Computed values

r²SCAN run on Ag3CuCa6 (No. 11) finished: bare plasma frequency ω_pl = 2.72 eV, root-mean-square Fermi velocity = 3.54 ×10⁵ m/s, figure of merit ρ_0λ = 25.7 ×10⁻¹⁶ Ω m², minimum plasma frequency = 2.54 eV, maximum Drude plasma frequency = 3.00 eV, ρ_0λ along the best axis = 21.0 ×10⁻¹⁶ Ω m²
r²SCAN+rVV10 run on TlGdPo2 (No. 166) finished: effective mass of conduction electrons within the a–b plane = 0.74 m_0, electron effective mass along [001] = 5.7 m_0
r²SCAN+rVV10 run on Sr6NiRh (C2/m) finished: bare plasma frequency ω_pl = 2.21 eV, root-mean-square Fermi velocity = 3.72 ×10⁵ m/s, figure of merit ρ_0λ = 39.8 ×10⁻¹⁶ Ω m², minimum plasma frequency = 1.90 eV, maximum Drude plasma frequency = 2.65 eV, ρ_0λ along the best axis = 28.0 ×10⁻¹⁶ Ω m²
r²SCAN run on MoZr2Si2 (No. 127) finished: unscreened intraband plasma energy = 2.55 eV, lowest plasmon frequency = 18.88 eV, solar absorptance α_s (opaque) = 45 %, luminous transmittance of a 10 nm thick film = 21 %, width of the hyperbolic frequency range = 0.00 eV, mean imaginary part of the interband dielectric function from 800 to 2500 nm = 37